Calculated properties

Task: estimate the DFT-r2SCAN result for La2MgPt6B (R-3m).
Answer: electrons per atom (filled shells, La 5d) 2.1, band centre from the Fermi level (filled shells, La 5d) -3.14 eV, electrons per atom (filled shells, La 4f) 0.2, band centre from the Fermi level (filled shells, La 4f) -2.54 eV, electrons per atom (filled shells, Pt 5d) 9.0 and band centre from the Fermi level (filled shells, Pt 5d) -3.41 eV

Q: What does r²SCAN+rVV10 give for Ag2NbF8 (C2/m)?
A: The electrons per atom (filled shells, Ag 4d) is 9.6, the band centre from the Fermi level (filled shells, Ag 4d) is -1.82 eV, the electrons per atom (filled shells, Nb 4d) is 2.2, the band centre from the Fermi level (filled shells, Nb 4d) is -6.29 eV, the electrons per atom (filled shells, F 2p) is 5.5 and the band centre from the Fermi level (filled shells, F 2p) is -4.49 eV.

Task: estimate the DFT-r2SCAN result for MnNi4Ga (C2/m).
Answer: electrons per atom (filled shells, Ga 4p) 2.8 and band centre from the Fermi level (filled shells, Ga 4p) -4.14 eV

Q: What does DFT-r2SCAN give for KLiBaZnF6 (F-43m)?
A: The electrons per atom (filled shells, F 2p) is 5.8 and the band centre from the valence band top (filled shells, F 2p) is -2.13 eV.

Q: What does DFT-r2SCAN give for Al23B50 (P-1)?
A: The electrons per atom (filled shells, Al 3p) is 1.4, the band centre from the Fermi level (filled shells, Al 3p) is -8.33 eV, the electrons per atom (filled shells, B 2p) is 2.7 and the band centre from the Fermi level (filled shells, B 2p) is -5.69 eV.

Task: estimate the DFT-r2SCAN result for La10Sn3Te3 (P-62m).
Answer: electrons per atom (filled shells, La 5d) 2.2, band centre from the Fermi level (filled shells, La 5d) -1.58 eV, electrons per atom (filled shells, La 4f) 0.1, band centre from the Fermi level (filled shells, La 4f) -1.40 eV, electrons per atom (filled shells, Sn 5s) 1.3 and band centre from the Fermi level (filled shells, Sn 5s) -7.03 eV

Q: What does DFT-r2SCAN give for EuRhF6 (P-1)?
A: The electrons per atom (filled shells, F 2p) is 5.5 and the band centre from the valence band top (filled shells, F 2p) is -4.26 eV.

Q: What does DFT-r2SCAN give for Rb2Li2PdO4 (C2/m)?
A: The electrons per atom (filled shells, Rb 4p) is 5.9, the band centre from the valence band top (filled shells, Rb 4p) is -10.50 eV, the electrons per atom (filled shells, Pd 4d) is 8.0, the band centre from the valence band top (filled shells, Pd 4d) is -3.48 eV, the electrons per atom (filled shells, O 2p) is 5.1 and the band centre from the valence band top (filled shells, O 2p) is -1.99 eV.

Task: estimate the DFT-r2SCAN result for CoGa2Se4 (I-4).
Answer: electrons per atom (filled shells, Co 3d) 7.4, band centre from the valence band top (filled shells, Co 3d) -2.28 eV, electrons per atom (filled shells, Ga 4s) 1.0, band centre from the valence band top (filled shells, Ga 4s) -7.11 eV, electrons per atom (filled shells, Ga 4p) 1.7 and electrons per atom (filled shells, Se 4p) 4.5

Q: What does DFT-r2SCAN give for CaY2Au2 (P4/mbm)?
A: The electrons per atom (filled shells, Y 4d) is 2.2, the band centre from the Fermi level (filled shells, Y 4d) is -2.08 eV, the electrons per atom (filled shells, Au 5d) is 9.6 and the band centre from the Fermi level (filled shells, Au 5d) is -5.06 eV.

Q: What does r²SCAN+rVV10 give for Na3PaGe2Se6 (C2/m)?
A: The electrons per atom (filled shells, Se 4p) is 4.6 and the band centre from the valence band top (filled shells, Se 4p) is -2.21 eV.

Q: What does r²SCAN+U+rVV10 give for MnPaCl6 (P-31m)?
A: The electrons per atom (filled shells, Mn 3d) is 5.2, the band centre from the valence band top (filled shells, Mn 3d) is -4.83 eV, the electrons per atom (filled shells, Pa 6d) is 2.2, the electrons per atom (filled shells, Pa 5f) is 1.8, the band centre from the valence band top (filled shells, Pa 5f) is -1.68 eV and the electrons per atom (filled shells, Cl 3p) is 5.4.

Q: What does DFT-r2SCAN give for Pd8In2Ga (Immm)?
A: The electrons per atom (filled shells, Pd 4d) is 9.4, the band centre from the Fermi level (filled shells, Pd 4d) is -2.68 eV, the electrons per atom (filled shells, In 5s) is 1.1, the band centre from the Fermi level (filled shells, In 5s) is -6.21 eV, the electrons per atom (filled shells, In 5p) is 1.9 and the band centre from the Fermi level (filled shells, In 5p) is -3.60 eV.

Q: What does r²SCAN+rVV10 give for Tl2USnSe4 (P2/m)?
A: The electrons per atom (filled shells, Sn 5s) is 1.9, the band centre from the valence band top (filled shells, Sn 5s) is -5.56 eV, the electrons per atom (filled shells, Sn 5p) is 1.7, the electrons per atom (filled shells, Se 4p) is 4.4 and the band centre from the valence band top (filled shells, Se 4p) is -2.79 eV.

Task: estimate the DFT-r2SCAN result for HfZr2 (Cmcm).
Answer: electrons per atom (filled shells, Hf 5d) 3.0, band centre from the Fermi level (filled shells, Hf 5d) -1.67 eV, electrons per atom (filled shells, Zr 4d) 3.1 and band centre from the Fermi level (filled shells, Zr 4d) -1.60 eV

Q: What does DFT-r2SCAN give for HfTi4Nb (P2_1/m)?
A: The electrons per atom (filled shells, Hf 5d) is 3.2, the band centre from the Fermi level (filled shells, Hf 5d) is -1.41 eV, the electrons per atom (filled shells, Ti 3d) is 2.9, the band centre from the Fermi level (filled shells, Ti 3d) is -1.13 eV, the electrons per atom (filled shells, Nb 4d) is 4.5 and the band centre from the Fermi level (filled shells, Nb 4d) is -1.62 eV.

Task: estimate the DFT-r2SCAN result for Y3Ag4Ga4 (Immm).
Answer: electrons per atom (filled shells, Ga 4p) 2.5 and band centre from the Fermi level (filled shells, Ga 4p) -2.43 eV

Task: estimate the r²SCAN+rVV10 result for calcium diiodide (P-3m1).
Answer: electrons per atom (filled shells, I 5p) 5.7 and band centre from the valence band top (filled shells, I 5p) -1.34 eV

Q: What does r²SCAN+rVV10 give for K2HfTeSe2 (Cmcm)?
A: The electrons per atom (filled shells, K 3p) is 6.0, the band centre from the valence band top (filled shells, K 3p) is -14.03 eV, the electrons per atom (filled shells, Hf 5d) is 2.8, the electrons per atom (filled shells, Te 5s) is 1.8, the band centre from the valence band top (filled shells, Te 5s) is -9.89 eV and the electrons per atom (filled shells, Te 5p) is 4.8.

Q: What does r²SCAN+rVV10 give for La4Se3S (Cmmm)?
A: The electrons per atom (filled shells, La 5d) is 2.1, the electrons per atom (filled shells, La 4f) is 0.2, the band centre from the Fermi level (filled shells, La 4f) is -2.32 eV, the electrons per atom (filled shells, Se 4p) is 4.4, the band centre from the Fermi level (filled shells, Se 4p) is -4.40 eV and the electrons per atom (filled shells, S 3p) is 4.4.

Task: estimate the DFT-r2SCAN result for Pd2PbBi (Cmc21).
Answer: electrons per atom (filled shells, Pd 4d) 9.4, band centre from the Fermi level (filled shells, Pd 4d) -2.90 eV, electrons per atom (filled shells, Pb 6s) 1.7, band centre from the Fermi level (filled shells, Pb 6s) -8.33 eV, electrons per atom (filled shells, Pb 6p) 2.3 and band centre from the Fermi level (filled shells, Pb 6p) -3.13 eV

Q: What does DFT-r2SCAN give for GdAuAs2 (Pnma)?
A: The electrons per atom (filled shells, Gd 5d) is 2.1, the electrons per atom (filled shells, Gd 4f) is 7.1, the band centre from the Fermi level (filled shells, Gd 4f) is -5.30 eV, the electrons per atom (filled shells, Au 5d) is 9.7, the band centre from the Fermi level (filled shells, Au 5d) is -4.56 eV and the electrons per atom (filled shells, As 4s) is 1.6.

Task: estimate the DFT-r2SCAN result for GaHf3N2 (P6_3/mmc).
Answer: electrons per atom (filled shells, Ga 4s) 1.1, band centre from the Fermi level (filled shells, Ga 4s) -6.29 eV, electrons per atom (filled shells, Ga 4p) 2.2, band centre from the Fermi level (filled shells, Ga 4p) -2.70 eV, electrons per atom (filled shells, Hf 5d) 2.6 and band centre from the Fermi level (filled shells, Hf 5d) -3.38 eV

Q: What does DFT-r2SCAN give for AcPd4Cd (F-43m)?
A: The electrons per atom (filled shells, Cd 4d) is 9.9 and the band centre from the Fermi level (filled shells, Cd 4d) is -8.90 eV.